crystal & symmetry & system & functional & result \\
\hline
TbCo3B2 & P6/mmm & (11-20) surface, ending in 2 Co over TbCoB2 and, on the other side, ending in TbCoB2 over 2 Co & r²SCAN & averaged surface energy E_surf 2.84 J/m²; mean tensile surface stress averaged over in-plane directions -1.8 N/m \\
cubic Sc4Co7Ge6 & Im-3m & (100)-oriented surface, terminated by Sc4Co2 over Ge and, on the other side, terminated by Ge over Co5Ge4 & r²SCAN & averaged surface energy E_surf 2.08 J/m²; mean tensile surface stress averaged over in-plane directions 1.4 N/m \\
LaRhIrGe2 & P4/nmm & (001) surface, ending in half a plane of La over Ge and, on the other side, ending in half a plane of La over Ir & r²SCAN & averaged surface energy E_surf 1.55 J/m²; mean tensile surface stress averaged over in-plane directions 1.3 N/m \\
orthorhombic MnFe3O5 & Cmcm & (001)-oriented surface, terminated by MnO over O and, on the other side, terminated by O over Fe & r2SCAN+U & averaged surface energy E_surf 1.16 J/m²; occupied surface-state energy referenced to the valence band top 0.32 eV; mean tensile surface stress averaged over in-plane directions -1.7 N/m \\
hexagonal ZrCoGa & P-62m & (11-20)-oriented surface, terminated by a half-occupied layer of Ga over 2 Ga and, on the other side, terminated by a half-occupied layer of Ga over 2 Zr & r²SCAN & averaged surface energy E_surf 2.11 J/m²; mean tensile surface stress averaged over in-plane directions 1.4 N/m \\
chromium germanium carbide MAX phase & - & (0001)-oriented surface, terminated by Ge over Cr and, on the other side, terminated by Cr over C & r²SCAN & averaged surface energy E_surf 1.87 J/m²; mean tensile surface stress averaged over in-plane directions 1.7 N/m \\
ErCu4Al8 & I4/mmm & (101) surface, ending in Al over Cu2Al2 and, on the other side, ending in Al over ErCu2Al2 & r²SCAN & averaged surface energy E_surf 1.26 J/m²; mean tensile surface stress averaged over in-plane directions 1.9 N/m \\
hexagonal SrPd5 & P6/mmm & (10-10)-oriented surface, terminated by SrPd over Pd and, on the other side, terminated by Pd over 2 Pd & r²SCAN & averaged surface energy E_surf 1.36 J/m²; mean tensile surface stress averaged over in-plane directions 0.8 N/m \\